At the r²SCAN level, antiperovskite Ca3BiN (Pm-3m) shows an average frequency weighted by the Ca partial VDOS of 180 cm-1, an average frequency weighted by the Bi partial VDOS of 73 cm-1 and an average frequency weighted by the N partial VDOS of 362 cm-1. At the HSE06 with spin–orbit coupling level, free carriers (electrons) in Ca$_{2}$ZnF$_{6}$ (P2$_{1}$/c) shows a Seebeck coefficient (1e+18 cm⁻³ doping, 900 K) of -564 μV/K, a Seebeck coefficient (1e+19 cm⁻³ doping, 900 K) of -367 μV/K and a Seebeck coefficient (1e+20 cm⁻³ doping, 900 K) of -180 μV/K. At the r²SCAN level, Ca$_{2}$MgBiSb (Cmc2$_{1}$) shows a powder SHG coefficient of 18.0 pm/V, a maximum second-order NLO coefficient d for co-polarized fundamental and SH waves of 27.4 pm/V and a Miller coefficient of 0.022 pm/V. According to r2SCAN+rVV10, lead sesquioxide (R$\bar{3}$) (300 K) has a median speed of heat-carrying phonons along the highest-κ direction of 1.4 km/s and a median lifetime of phonons carrying heat along the best-conducting direction of 19 ps.